Relaxed structures from a DFT study of a recoiling Ga atom in GaN (P63mc); wurtzite structure, bonded to 4 N, 192-atom cell at 0 K, 50° from pointing at a bonded neighbour, on a line that passes 0.8 Å from the Ga atom 3.1 Å ahead

They can include metastable forms, forms that only their symmetry keeps from distorting, and reference structures, such as a clean host or a free molecule. Many lattices were held, and may come from another functional. Learned potentials proposed many of the starting structures, and made any amorphous part.

A supercell after a recoil (96 Ga and 96 N atoms), relaxed in r2SCAN:
192
Lattice="4.7818 8.2823 -10.3832 -4.7818 -8.2823 -10.3832 -4.7818 13.8038 0" pbc="T T T"
Ga -1.644 6.333 -19.186
N -1.696 4.526 -18.917
N -0.089 1.912 -18.807
N -3.197 7.498 -18.776
N -4.935 10.264 -18.847
N -3.28 12.982 -18.808
Ga -3.365 9.45 -18.269
Ga -1.68 1.032 -18.165
Ga -0.032 3.764 -18.202
Ga -4.886 12.107 -18.17
Ga -3.275 14.839 -18.171
Ga -1.647 7.883 -17.283
N -3.184 9.209 -16.285
N -0.18 9.223 -16.274
N -1.679 1.005 -16.209
N -3.278 3.784 -16.211
N -0.115 3.764 -16.201
N -4.875 6.533 -16.195
N -6.444 9.286 -16.227
N -4.856 12.038 -16.225
N -1.688 12.062 -16.209
N -3.276 14.817 -16.208
N -1.681 6.589 -15.963
Ga -1.682 -0.832 -15.563
Ga -3.262 1.931 -15.569
Ga -0.091 1.935 -15.568
Ga -4.874 4.686 -15.556
Ga -1.674 4.674 -15.569
Ga 1.516 4.683 -15.636
Ga -4.883 10.215 -15.566
Ga -3.287 12.993 -15.562
Ga -1.679 15.741 -15.576
Ga -1.691 10.266 -15.521
Ga -3.381 7.409 -15.381
Ga 0.031 7.403 -15.362
N -3.256 -3.586 -13.636
N -4.878 -0.828 -13.587
N -1.673 -0.826 -13.63
N -3.269 1.944 -13.612
N -0.09 1.937 -13.611
N -4.868 4.713 -13.607
N -1.688 4.713 -13.607
N 1.499 4.705 -13.635
N -6.476 7.455 -13.628
N -4.848 10.223 -13.646
N -1.686 10.217 -13.596
N 1.484 10.201 -13.643
N -3.277 12.982 -13.613
N -0.1 12.979 -13.621
N -1.685 15.735 -13.613
N -3.31 7.476 -13.498
N -0.073 7.465 -13.482
Ga -4.865 1.03 -12.989
Ga -1.678 1.002 -12.965
Ga -6.464 3.798 -12.977
Ga -3.277 3.789 -12.974
Ga -0.089 3.782 -12.986
Ga 1.492 12.049 -13.003
Ga -4.878 12.062 -12.965
Ga -1.694 12.069 -12.957
Ga -3.284 14.824 -12.973
Ga -0.102 14.817 -12.992
Ga -1.7 17.58 -13.001
Ga -3.253 -1.776 -12.916
Ga -4.923 6.548 -12.901
Ga -1.699 6.535 -12.917
Ga 1.542 6.52 -12.925
Ga -6.469 9.306 -12.901
Ga -3.297 9.329 -12.901
Ga -0.093 9.316 -12.918
N -4.907 -4.622 -11.108
N -3.254 -1.61 -11.055
N -6.307 9.224 -11.065
N 1.428 12.024 -11.06
N -1.644 1.032 -11.017
N -4.883 1.092 -11.019
N -6.465 3.802 -11.021
N -3.262 3.791 -11.021
N -0.084 3.788 -11.021
N -8.046 6.524 -11.026
N -4.867 6.511 -10.973
N -1.688 6.544 -10.979
N 1.508 6.529 -10.985
N -3.237 9.325 -10.975
N -0.091 9.3 -10.984
N 3.085 9.279 -11.016
N -4.86 12.068 -11.019
N -1.689 12.072 -11.007
N -3.268 14.825 -11.016
N -0.102 14.823 -11.019
N -1.695 17.578 -11.032
N -0.094 20.361 -11.021
N -6.473 -1.756 -10.878
Ga -4.757 -0.756 -10.511
Ga 1.433 15.81 -10.492
Ga -4.838 -6.333 -10.39
Ga -1.7 -0.858 -10.382
Ga -0.076 1.947 -10.386
Ga -6.468 1.986 -10.413
Ga -3.225 1.955 -10.434
Ga -8.058 4.719 -10.386
Ga -4.857 4.699 -10.372
Ga -1.672 4.706 -10.371
Ga 1.498 4.696 -10.372
Ga -6.482 7.52 -10.378
Ga -3.297 7.481 -10.367
Ga -0.092 7.458 -10.361
Ga 3.091 7.472 -10.37
Ga -4.914 10.216 -10.373
Ga 1.508 10.197 -10.37
Ga -3.293 12.981 -10.377
Ga -0.101 12.976 -10.379
Ga -1.696 15.746 -10.382
Ga -0.133 18.535 -10.426
Ga -1.677 10.233 -10.344
N -3.2 1.994 -8.463
N -4.948 -0.762 -8.364
N -1.7 -0.807 -8.413
N -6.467 1.976 -8.44
N -0.062 1.951 -8.427
N -4.864 4.703 -8.409
N -1.671 4.72 -8.414
N 1.5 4.703 -8.418
N -6.468 7.463 -8.41
N -3.277 7.475 -8.404
N -0.09 7.466 -8.407
N 3.086 7.469 -8.416
N -4.864 10.236 -8.407
N -1.675 10.236 -8.391
N 1.493 10.211 -8.413
N -3.279 12.989 -8.42
N -0.078 13.002 -8.419
N -1.641 15.744 -8.424
N -3.293 -3.561 -8.23
Ga -4.773 1.185 -7.895
Ga -3.276 -1.779 -7.782
Ga -1.639 1.013 -7.795
Ga -6.467 3.83 -7.778
Ga -3.256 3.829 -7.78
Ga -0.09 3.785 -7.78
Ga 1.499 6.549 -7.771
Ga -4.88 6.566 -7.787
Ga -1.686 6.563 -7.772
Ga -6.501 9.336 -7.823
Ga -3.289 9.32 -7.771
Ga -0.092 9.301 -7.761
Ga 1.486 12.04 -7.776
Ga -4.887 12.064 -7.783
Ga -1.689 12.075 -7.776
Ga -3.259 14.824 -7.792
Ga -0.061 14.821 -7.757
Ga -1.711 17.579 -7.786
N -3.261 -1.716 -5.786
N -1.689 1.015 -5.844
N -3.284 3.758 -5.827
N -0.081 3.774 -5.83
N -4.859 6.533 -5.817
N -1.68 6.53 -5.812
N 1.508 6.531 -5.824
N -6.437 9.282 -5.811
N -3.267 9.296 -5.805
N -0.081 9.292 -5.805
N -4.862 12.062 -5.822
N -1.678 12.065 -5.824
N -3.275 14.818 -5.845
Ga -1.658 -0.821 -5.177
Ga -3.261 1.924 -5.201
Ga -0.084 1.931 -5.194
Ga -4.869 4.703 -5.189
Ga -1.668 4.689 -5.177
Ga 1.519 4.692 -5.173
Ga -0.08 7.444 -5.162
Ga -3.266 7.455 -5.174
Ga -4.875 10.216 -5.187
Ga -1.676 10.224 -5.187
Ga -3.275 12.983 -5.188
Ga -1.705 15.736 -5.173
N -0.092 1.915 -3.268
N -1.682 -0.815 -3.222
N -1.684 4.69 -3.223
N -3.268 7.458 -3.188
N -4.878 10.231 -3.222
N -1.68 10.233 -3.228
N -3.275 12.981 -3.236
Ga -1.676 1.029 -2.58
Ga -0.034 3.755 -2.57
Ga -1.669 6.514 -2.6
Ga -3.283 9.328 -2.617
Ga -4.869 12.08 -2.592
Ga -3.283 14.83 -2.589
N -3.29 9.348 -0.641
Ga -1.647 4.447 -0.16
